Computed values

freestanding (-111)-oriented monoclinic HfO2 (P21/c) thin film with a thickness of 3 cation layers, with 4 H2O taken up on each face per 44 Å² cell
functional: r2SCAN+rVV10
remark: not checked against measurements
average bond distance in metal layer 1 counting inward from the surface (mean of top and bottom): 2.134 Å
average bond distance in metal layer 2 counting inward from the surface (mean of top and bottom): 2.126 Å

Si-O bond breaking by H2O in the water-solvated SiF3-OSiH3 cluster model of SiO2, 4 further explicit waters, in pure water, associative path
functional: LC-ωPBE-D3(BJ)/SMD//B3LYP-D4
remark: this method missed its lab check
ΔGRC relative to isolated reactants (T = 25 °C): 30.2 kJ mol⁻¹
Gibbs free energy of the first transition state (Si-O bond formation) relative to the separated reactants at 25 °C: 34.5 kJ mol⁻¹
Gibbs free energy of the first intermediate (adduct) relative to the separated reactants at 25 °C: 10.3 kJ mol⁻¹
free energy of intermediate 2 (an adduct) with respect to the isolated reactants at 25 °C: 6.3 kJ mol⁻¹
free energy of the third transition state (Si-O bond breaking with hydrogen transfer) with respect to the isolated reactants at 25 °C: 38.3 kJ mol⁻¹
Gibbs free energy of the product complex relative to the separated reactants at 25 °C: 14.4 kJ mol⁻¹

an O vacancy near the interface of amorphous SiO2 on amorphous InGaZnO4 (model 2), 1.7 Å into the amorphous SiO2 from interface 1
functional: r²SCAN
remark: one site in one model; one charge is only metastable; a nearby site is lower; a lower state of another sort isn't counted; includes a wider rearrangement of the stack; the same calculation in HSE06 missed its lab check
(+2/+1) charge transition level above the VBM of amorphous InGaZnO4: 1.85 eV

amorphous In-Zn oxide (In:Zn = 2:1), O atom (bonded to 2 In and 1 Zn; 3.59 Å from the defect) at an O vacancy with one H 4.4 Å away (charge -1; as H on metal; the missing O was bonded to 2 In and 2 Zn; the metals nearest to the vacant site are In at 1.8 Å, In at 2.0 Å, Zn at 2.2 Å, Zn at 3.2 Å and In at 3.5 Å)
functional: LAK on r2SCAN geometries
remark: such values missed their lab check; a learned potential made the glass; the structure isn't a minimum in HSE06; it may ionize in a larger cell; metals trap two of the electrons, and in HSE06 such forms are almost never as stable as charge +1
¹⁷O quadrupole coupling C_Q (eQV_zz/h): 4.73 MHz

amorphous indium gallium zinc oxide with an atomic ratio of In:Ga:Zn = 10:1:1, In atom (bonded to 6 O at 2.08 to 2.38 Å), defect-free, quenched sample 6
functional: HSE06 on r2SCAN geometries
remark: such values missed their lab check, which had only other elements; a learned potential made the glass
nuclear quadrupole interaction constant C_Q(¹¹⁵In): -251 MHz

zincblende gallium antimonide, Fe in an interstitial position
functional: HSE06
remark: a lower state may be missing; a further charge may be stable; this method missed its lab check
highest stable charge q: 1 e
lowest stable charge state q: 0.00 e

the reaction Cu(hfac)2* → Cu(hfac)* + hfac* on Al-terminated θ-CuAl2(001) precovered with 1.6 CH3CH(CH2)CH3 per nm², 1.83 nm² cell, hfac: hexafluoroacetylacetonate
functional: harmonic transition-state theory on r2SCAN+rVV10//rev-vdW-DF2
remark: the same calculation in rev-vdW-DF2 missed its lab check on clean surfaces' barriers; the layer has a lower arrangement that the search missed; the saddle has no imaginary mode on a rigid slab; the surface itself rearranges; may be too fast, as any rise to the separated fragments isn't counted
base-10 logarithm of the reaction probability per incident gas molecule at 300 °C, if not blocked by the layer: 0.0

molybdenum mononitride (MoN) [No. 62], Cl interstitial migration, at rest Cl takes a site of N and pushes that atom out, in the fastest direction, along [010]
functional: r2SCAN + harmonic transition-state theory
remark: not checked against measurements; the small cell strains the interstitial, raising its energy; the small cell strains the saddle, raising its energy; an unconverged hop may be higher; a lower path may have been missed; most of the impurity would be trapped at vacancies, so a measured diffusivity would be lower
log10 of the diffusion coefficient in m²/s at 100 °C: -73.5
log10 of the diffusion coefficient in m²/s at 400 °C: -43.9
log10 of the diffusion coefficient in m²/s at 800 °C: -30.1
diffusion activation energy Q (from the slope of the Arrhenius plot at 400 °C): 4.93 eV
log10 of the diffusion pre-exponential factor D0 (m²/s) at 400 °C: -6.9

carbon (C) [No. 227], interstitial carbon atom at a pure-edge Lomer dislocation, Burgers vector 1/2⟨110⟩, line along ⟨110⟩, glide plane (001), core structure: 5/7 ring, one defect per 10.1 Å of line
functional: HSE06 on r2SCAN geometries
remark: not checked against measurements; the crystal between the cell's cores is strongly sheared
thermodynamically stable defect charge state at the core, midgap Fermi level: 0.00 e
ground-state charge of the defect in bulk material away from the dislocation, EF at the middle of the band gap: 0.00 e
core-site defect level (+1/0) above bulk Ev: 0.61 eV
core-site defect level (0/-1) above bulk Ev: 3.05 eV
core-site defect level (-1/-2) above bulk Ev: 3.85 eV
ε(+1/0) − E_VBM in the bulk: 1.13 eV

amorphous In-Ga oxide (In:Ga = 1:5), Ga atom (bonded to 4 O; 2.83 Å from the defect) at interstitial H (charge -1; as a hydroxyl; nearest metals Ga at 2.3 Å, Ga at 2.6 Å, In at 2.7 Å, Ga at 2.8 Å and Ga at 3.1 Å)
functional: r²SCAN
remark: such values missed their lab check; a learned potential made the glass; metals trap two of the electrons, and in HSE06 such forms are almost never as stable as charge +1
⁷¹Ga quadrupolar coupling constant C_Q: 7.3 MHz
EFG tensor asymmetry: 0.86

anatase TiO2 with 1 Y for Ti and 1 P for Ti in 16 formula units, lowest arrangement found, stress-free
functional: r2SCAN+rVV10
remark: this method missed its lab check; the rutile cell can't hold a distortion that may lower it; these methods wrongly put other TiO2 phases below rutile
total energy with respect to the rutile phase: -6.2 meV per formula unit

SiI3 on the Co/Si-terminated (100) surface of CoSi at an initial O coverage of 7.7 atoms nm⁻², 1.17 nm² cell
functional: RPBE//rev-vdW-DF2
remark: the same calculation in rev-vdW-DF2 missed its lab check on clean surfaces; the surface itself rearranges; the layer rearranges into a lower form than its reference; an adsorbed state may be short-lived; the layer has a lower arrangement that the search missed
ΔE_ads relative to the clean surface (positive = weaker adsorption): 0.51 eV

amorphous In-Zn-O with In:Zn = 1:2, In atom (bonded to 6 O; 3.69 Å from the defect) at an O vacancy holding two H (charge 0; as two H on metals; the missing O was bonded to 2 In and 2 Zn; nearest metals In at 2.1 Å, Zn at 2.2 Å, Zn at 2.4 Å, In at 2.8 Å and Zn at 3.0 Å)
functional: r²SCAN
remark: such values missed their lab check, which had only other elements; a learned potential made the glass; includes a lasting rearrangement of the glass; the sign means little, as η is near 1
nuclear quadrupole interaction constant C_Q(¹¹⁵In): 194 MHz
EFG tensor asymmetry: 0.99

H(ads) on CoAl(110) with Al/Co termination and 4.4 O(ads) per nm² already present, 0.91 nm² cell
functional: r2SCAN+rVV10//rev-vdW-DF2
remark: the same calculation in rev-vdW-DF2 missed its lab check on clean surfaces; the energy of spin polarization is rev-vdW-DF2's; the layer rearranges into a lower form than its reference; the slab's lower magnetic state isn't used
formation energy with H2(g) as the reference state: -0.91 eV
ΔE_ads relative to the clean surface (positive = weaker adsorption): -0.05 eV

SiH2Cl2 adsorbed on the W-precovered (18.5 nm⁻²), Si-terminated (112) surface of tetragonal WSi2, 1.24 nm² cell
functional: rev-vdW-DF2
remark: the surface itself rearranges; an adsorbed state may be short-lived; it may split as it lands; the layer is metastable
shortest adsorbate-to-substrate Cl–W bond distance: 2.53 Å
shortest adsorbate-to-substrate Si–W bond distance: 2.45 Å
shortest adsorbate-to-substrate H–W bond distance: 1.82 Å
length of the longest Cl-Si bond within the adsorbed species: 2.30 Å
length of the longest Si-H bond within the adsorbed species: 1.83 Å

an O vacancy near the interface of ZrO2/SiO2 on Si(001), 3.7 Å into the amorphous ZrO2 from interface 3, the second interface of SiO2 with ZrO2, at a site bonded to 3 Zr
functional: HISS
remark: one site in one model; a lower structure may be missing; the same calculation in HSE06 missed its lab check
energy of the +2/0 charge transition level above the valence-band maximum of silicon: 0.71 eV